First-principles data

DFT-PBEsol gives BaPdAgZn (R3m) (remark: without LO-TO splitting) an ω_max(Γ) of 186 cm-1.